NaBiS$_{2}$ (space group R$\bar{3}$m, no. 166) by GGA-PBEsol → formation enthalpy -0.8 eV per atom
PdSe (space group P6$_{3}$/mmc, no. 194), (11$\bar{2}$0) surface plane, d$_{slab}$ = 3.9 Å by MS2 → electronic DOS in a window of about ±0.2 eV centered on the Fermi energy 0.883 states/eV per atom
ordered KBa$_{1.5}$Sr$_{1.5}$ (space group R3m, no. 160), (11$\bar{2}$0) surface plane, d$_{slab}$ = 10.6 Å by GGA-PBE → electronic DOS in a window of about ±0.2 eV centered on the Fermi energy 1.403 states/eV per atom
CaBi$_{2}$ (space group Cmcm, no. 63) by r²SCAN → electronic DOS in a window of about ±0.2 eV centered on the Fermi energy 0.319 states/eV per atom
NbS$_{2}$, neutral S-on-Nb antisite in a sheet, supercell of 36 atoms by DFT-LDA (remark: doubtful) → electronic DOS in a window of about ±0.4 eV centered on the Fermi energy 0.538 states/eV per atom
2H-SiC (space group P6$_{3}$mc, no. 186), (10$\bar{1}$0) surface plane, slab thickness 8.0 Å, H-passivated by HSE06@PBE → electron affinity χ 1.6 eV
ZnAl$_{3}$C$_{3}$ (space group R3m, no. 160) by GGA-PBEsol → electronic DOS in a window of about ±0.2 eV centered on the Fermi energy 0.461 states/eV per atom
CdSnAs$_{2}$ (space group R$\bar{3}$m, no. 166), (11$\bar{2}$0) surface plane, d$_{slab}$ = 4.0 Å by optB88-vdW → ionization potential 5.3 eV